DFT results

compound, space group, case, theory, remark, formation energy from the elements [eV per atom], measured
Nb2Ru, P-3m1, -, r2SCAN+SOC, doubtful: it includes the strain energy of another functional's geometry, -0.28, -
Ti3Sb, No. 140, -, DFT-LDA, doubtful: it includes the strain energy of another functional's geometry, -0.37, -
palmierite-type K2PbMo2O8, -, -, HSE06 hybrid DFT, -, -1.99, -
Au2CuSn3, No. 63, -, r2SCAN meta-GGA, -, -0.07, -
VWIrRh5, No. 38, -, MS-B86bl, -, -0.40, -
Sc5ZrIn4, P4/mmm, -, r2SCAN+SOC, doubtful: it includes the strain energy of another functional's geometry, -0.45, -
scheelite-type strontium chromate(VI), -, -, r2SCAN meta-GGA, -, -2.54, "SrCrO4 (monoclinic, P21/c): formation enthalpy -1435 kJ/mol"
ZnInNO, No. 26, -, SevenNet-l3i5 (machine-learned potential), -, -0.66, -
W3NbMo2Pt2, No. 24, -, DFT (PBEsol), -, -0.09, -
LiNbFeSn, No. 216, -, SevenNet-l3i5+D3(BJ) (machine-learned potential), -, -0.25, -
Sb2SeTe2, P-1, "sheet, 1 layer", MS1, doubtful: it includes the strain energy of another functional's geometry, -0.14, -
Sn4Ge4TeSSe6, Pm, -, DFT (PBEsol), -, -0.31, -
Ag2InGa2Sn3, No. 21, -, r2SCAN+SOC, -, 0.18, -
Tl2LiAgBr2Cl2, No. 25, -, vdW-DF-C09, -, -1.20, -
WRu3Si2, No. 123, -, BLYP, doubtful: it includes the strain energy of another functional's geometry, -0.17, -
HfNb5Pd4Al6, No. 38, -, PET-OMAD-S (machine-learned potential), -, -0.32, -